crystal, symmetry, case, theory, remark, result
single gas-phase pair of neutral V and Co atoms, -, "state: lowest found, energy reference: free atoms", scalar-relativistic Hartree-Fock, not checked against measurements, E_int at R = 1.1 Å 40.08 eV; E_int at R = 1.2 Å 26.07 eV; E_int at R = 1.3 Å 18.17 eV; E_int at R = 1.4 Å 13.58 eV; E_int at R = 1.5 Å 10.56 eV; E_int at R = 1.6 Å 8.113 eV
2H-MoS2, P63/mmc, interstitial Ru, r²SCAN+rVV10 with HSE06 band edges, a lower state may be missing; a charge may not be stable; a further charge may be stable, lowest stable charge state -2 e
"Si(100)-(2×1), with one Cl on each dimer atom", -, "etch step Cl(g) → Cl (on its neighbour Si), with the surface's Ge-Si (the named bond) parted (the first reaction of Cl• near the Ge-Si dimer bond of (*Si)2(*SiCl)GeCl; Ge in place of the reacting Si atom), 1.18 nm² cell", HSE06-D3(BJ)//r²SCAN+rVV10, this method missed its lab check on barriers; another bond may react more easily; its electronic state is in doubt; semilocal DFT tends to lower or remove radicals' barriers; the etchant has already bound at the start; the path was followed in a higher electronic state; the saddle covers only part of the step; the saddle may be that of another motion, reverse activation energy 0.96 eV
electron-attachment-induced cleavage of vapor-phase SnCl2Br2 into neutral SnCl2Br and the atomic bromine anion, -, -, ωB97M-V//ωB97X-D3(BJ), not checked against measurements, 0 K thermochemical limit for the reaction -0.30 eV
dried amorphous SiO2 surface exposing strained Si sites (free OH density 1.4 nm⁻²), -, "reaction O-H* + B2H6 → O-B2H5* + H2, supercell area of 1.45 nm²", HSE06-D3(BJ)//r²SCAN+rVV10, r2SCAN+rVV10 missed its lab check on barriers; one patch of a glass that a learned potential made; other bonds change too; the slab has a lower form, activation energy from the adsorbed state 1.15 eV; transition-state energy relative to the separated reactants 0.71 eV
amorphous InGaZnO4 (cooled at 3 K/ps), -, "O atom (bonded to 1 In and 2 Ga; 3.28 Å from the defect) at an O vacancy holding two H (charge +2; as one H on metal and a hydroxyl; the missing O was bonded to 2 In and 1 Ga; nearest metals Ga at 1.9 Å, In at 2.0 Å, In at 2.3 Å, Ga at 3.3 Å and Zn at 3.6 Å)", r2SCAN, "not checked against measurements; a learned potential made the glass; without the cell's charged background, about 0.2 eV higher per unit of positive charge; with the core hole its sign may differ", "initial-state ΔBE(O 1s) vs. the O mean in the defect-free film 0.13 eV; O 1s binding energy shift without final-state effects, relative to the same atom in the absence of the defect 0.00 eV"
gaseous Mo(NtBu)(NMe2), -, name: (tert-butylimido)(dimethylamido)molybdenum, ωB97M-V//ωB97X-D3(BJ), not checked against measurements; a ground state's spin is unsure, adiabatic IP 6.30 eV
stepped Rh(211) with one Rh atom at a depth of 0.7 Å replaced by Hf, -, -, r²SCAN+rVV10 on rescaled rev-vdW-DF2 geometries, the same calculation in rev-vdW-DF2 missed its lab check on pure metals; the slab may have a lower magnetic state, "substitution energy of Hf for Rh relative to bulk Hf and bulk Rh -3.03 eV; impurity segregation energy, E(this site) − E(same site type 4.5 Å deep) -0.65 eV"
reaction between neutral C2H4N4 and the [Cu(H2O)4]⁺ cation in water that yields [Cu(C2H4N4)(H2O)2]⁺ and releases 2 H2O, -, "ligand, in any protonation state: 3-amino-1,2,4-triazole", PBE0-D3(BJ)/SMD//B3LYP-D4 with 12 explicit outer waters, the same calculation in ωB97M-V/SMD missed its lab check; the method's mean absolute error on like measurements is 2.2 log units; a structure keeps a stray imaginary mode, log K for binding at 25 °C 5.3
8-formula-unit perovskite CaTiO3 cell containing 1 Ca in place of Ti and 1 vacant O site, -, "most favorable arrangement found, cell and ions relaxed, space group P1, pseudo-cubic axes with a ≤ b ≤ c, monodomain fixed-strain response at 0 K", PBEsol, "the same calculation in r2SCAN+rVV10 missed its lab check; the cell is polar, so this may be a frozen ferroelectric's response; r2SCAN+rVV10 overestimates undoped CaTiO3's permittivity", a-axis large-signal dielectric constant κ for a ±1 MV/cm field swing 135; field-induced polarization along a at 1 MV/cm (stiffer sense) 10.54 μC/cm²; a-axis stored energy density U at 1 MV/cm for the stiffer polarity 4.44 J/cm³; dielectric polarisation induced along a by a 1 MV cm⁻¹ field in the higher-permittivity sense 13.19 μC/cm²; a-axis stored energy density U at 1 MV/cm for the softer polarity 5.79 J/cm³
single gas-phase pair of neutral Si and Sn atoms, -, "lowest electronic state found, classical scattering, repulsive part of the potential, vs. center-of-mass energy", scalar-relativistic CCSD(T), not checked against measurements; the basis may hold a barely bound electron too tightly, momentum-transfer cross section at 3000 eV 0.584 Å²
hafnium substituted on the zirconium site at the 180° domain wall on (100) in ferroelectric Pca2_1 ZrO2, -, "with the tetragonal pattern reversed and the polar layers in register, charge 0, defect at (0, 0, 0) of the non-polar parent's cell, one defect per 51 Å² of wall, wall moving with oxygen crossing the cation plane", r²SCAN+rVV10, not checked against measurements, "migration barrier for the domain-wall step through the defect, easier direction 0.096 eV; energy barrier for the domain wall to step through the defect in the harder direction 0.118 eV; largest overall uphill energy for the domain wall to get past the defect, easier of the two directions 0.129 eV; highest overall energy barrier for domain-wall motion past the defect in the harder direction 0.133 eV; intrinsic domain-wall motion barrier (no defect) for the same wall area 0.077 eV"